First-principles data

At the transition-state theory on ωB97M-V//r²SCAN+rVV10 level, Mo(C6H6)2 adsorbed on methylated amorphous SiO2 (a model of SiOCH), with 2.8 Si-CH3 and 1.4 OH per nm² (1.45 nm² cell, gas at 10 Pa) (remark: not checked against measurements; a structure isn't fully relaxed; one patch of a glass that a learned potential made; the slab may have a lower form) shows a log10 of the equilibrium fractional coverage by the intact molecule, ignoring reactions (250 °C) of -5.8. According to transition-state theory on optB88-vdW//r²SCAN+rVV10, MoO2Cl2 adsorbed on a full inhibitor layer of 1,3-dimethylimidazol-2-ylidene (bound by IMe → C5H7N2* + ½ H2; 2.6 per nm²) on bare Mo(110) (1.54 nm² cell, gas at 10 Pa) (remark: not checked against measurements; the inhibitors move aside, over an unknown barrier; with estimated vibrations) has a log10 of the equilibrium fractional coverage by the intact molecule, ignoring reactions (400 °C) of -3.4. According to transition-state theory on rev-vdW-DF2//r²SCAN+rVV10, tricarbonyl(trimethylenemethane)ruthenium adsorbed on a full inhibitor layer of butanal (bound by butanal → C4H7O* + ½ H2; 4.0 per nm²), less one molecule per cell, on bare W(110) (1.48 nm² cell, gas at 10 Pa) (remark: not checked against measurements; it binds more strongly between the inhibitors; with estimated vibrations) has a log10 of the equilibrium fractional coverage by the intact molecule, ignoring reactions (250 °C) of -7.7. According to transition-state theory on HSE06-D3(BJ)//r²SCAN+rVV10, tricarbonyl(trimethylenemethane)ruthenium adsorbed on amorphous Al2O3 film surface with an areal OH density of 7.2/nm² (1.11 nm² cell, gas at 10 Pa) (remark: not checked against measurements; one patch of a glass that a learned potential made; the slab has a lower form) has a log10 of the equilibrium fractional coverage by the intact molecule, ignoring reactions (250 °C) of -6.3.